DFT results

When Sb for Si in plane 2 (site 2, with 1 Ti and 4 Si as neighbours) at a contact of amorphous Ti0.50Si0.50 on Si, sample 7 is calculated with HSE06 (VASP, unrelaxed, k points: 2, spin orbit: False), the segregation energy relative to the bulk is -0.73 eV and the electron barrier height shift is -0.310 eV.

We ran r²SCAN (our DFT code, on VASP's structure, k points: 4) on As for Si in plane 3 (site 1, with 4 Si as neighbours) at a contact of amorphous Ti0.50(Si,Ge)0.50 on Si0.5Ge0.5, sample 23 and found that its segregation energy relative to the bulk is -0.62 eV and its electron barrier height shift is -0.590 eV.

When B substituting for Si in plane 3 (site 1, 4 Si neighbors) at the a-Ti0.50Si0.50/Si interface, wide sample 1 is calculated with r²SCAN (our DFT code, on VASP's structure), the segregation energy relative to the bulk is -0.91 eV and the electron barrier height shift is 0.156 eV.

When Ga_Si at the a-Ti0.50(Si,Ge)0.50/Si0.5Ge0.5 interface (wide sample 6, layer 2, site 3, nearest neighbors: 2 Ge, 2 Si) is calculated with r²SCAN (our DFT code, unrelaxed), the segregation energy relative to the bulk is -0.2 eV and the electron barrier height shift is 0.209 eV.

When B for Si in plane 3 (site 1, with 2 Ge and 2 Si as neighbours) at a contact of amorphous Ti0.62(Si,Ge)0.38 on Si0.5Ge0.5, sample 1 is calculated with HSE06 with spin–orbit coupling, the segregation energy relative to the bulk is -0.33 eV and the electron barrier height shift is 0.471 eV.

We ran HSE06 with spin–orbit coupling on P for Ge in the film (site 20, with 7 Ti and 1 Si as neighbours) at a contact of amorphous Ti0.50(Si,Ge)0.50 on Si0.5Ge0.5, wide sample 3 and found that its segregation energy relative to the bulk is -1.42 eV and its electron barrier height shift is 0.029 eV.

When substitutional As on Si site 1 of plane 4, with 4 Si nearest neighbors, in sample 3 of an amorphous Ti0.33Si0.67 contact to Si is calculated with r²SCAN (VASP, unrelaxed, k points: 8), the segregation energy relative to the bulk is -0.36 eV and the electron barrier height shift is -0.848 eV.

We ran r²SCAN (VASP, relaxed) on substitutional Al on Si site 4 of plane 3, with 4 Si nearest neighbors, in sample 2 of an amorphous Ti0.33Si0.67 contact to Si and found that its segregation energy relative to the bulk is -0.66 eV, its electron barrier height shift is 0.520 eV and its volume increase due to the dopant is -1.05 Å^3.

When C substituting for Si on the film side of the interface between Si and amorphous Ti0.50Si0.50 (sample 4, site 1, coordinated by 1 Ti and 3 Si) is calculated with HSE06 with spin–orbit coupling, the segregation energy relative to the bulk is -0.71 eV and the electron barrier height shift is 0.037 eV.

We ran HSE06 with spin–orbit coupling on substitutional Ga on Si site 2 of plane 3, with 4 Si nearest neighbors, in sample 1 of an amorphous Ti0.50Si0.50 contact to Si and found that its segregation energy relative to the bulk is -0.74 eV and its electron barrier height shift is 0.380 eV.